Crystal & Space group & Method & Remark & ΔHf [eV atom⁻¹] \\
\hline
monoclinic PdCoSb4 & P2_1/c, no. 14 & rVV10 & - & -0.14 \\
hexagonal ScAuZn & P-62m, no. 189 & AM05 & doubtful: it includes the strain energy of another functional's geometry & -0.62 \\
monoclinic CuInSeS & Cc, no. 9 & LDA & - & -0.52 \\
tetragonal VCr2Mn3 & P4/mmm, no. 123 & r²SCAN & doubtful: a missing or small moment may come from starting with too little spin, or none & 0.21 \\
monoclinic Zn4SeTe2S & Cm, no. 8 & LDA & doubtful: it includes the strain energy of another functional's geometry & -0.52 \\
triclinic Hf2Zr4S3 & P-1, no. 2 & PBEsol & - & -1.16 \\
monoclinic Cd3HgZn6S10 & Pm, no. 6 & LDA & doubtful: it includes the strain energy of another functional's geometry & -0.81 \\
monoclinic Mg6Hg4SeSTe8 & Pm, no. 6 & PBEsol & - & -0.59 \\
tetragonal VRuGa & I4mm, no. 107 & TM & doubtful: it includes the strain energy of another functional's geometry & -0.41 \\
monoclinic ordered Nb0.6Ta0.4N & Cm, no. 8 & MACE-MPA-0 (machine-learned potential) & - & -1.09 \\
hexagonal Hf2N2Se & P6_3/mmc, no. 194 & r2SCAN+D3(BJ)-ATM & - & -1.94 \\
Hf2Nb2Se3STe4 & P1 & HSE06+D3(BJ) & doubtful: it includes the strain energy of another functional's geometry & -0.95 \\
hexagonal ScZnIn & P-62m, no. 189 & LDA & doubtful: it includes the strain energy of another functional's geometry & -0.35 \\
tetragonal La2Y2Sb3Bi & I4/mmm, no. 139 & MACE-MPA-0 (machine-learned potential) & - & -1.14 \\
Y5Ru2O12 & C2/m & HSE06 & doubtful: it includes the strain energy of another functional's geometry & -2.88 \\
monoclinic Sr3V2O8 (strontium orthovanadate) & C2, no. 5 & PBEsol & - & -2.93 \\